Formula & System & Functional & Remark & N 1s core-level shift (CLS) referenced to N with 2 C and one Si as bonded neighbors in the free tris(dimethylamino)silane (3DMAS) molecule [eV] \\
\hline
α-cristobalite SiO2(101) surface with 4.9 single silanol groups per nm² & N atom (in C6H18N3Si; bonded to 2 C and Si; one of 2 alike) of the adsorbed product of the step O-H* + SiH(NMe2)3 → O-Si(NMe2)3* + H2, coverage 0.61 per nm² & HSE06 ΔSCF on r2SCAN+rVV10 geometries & not checked against measurements; the product may have lower forms & 0.23 \\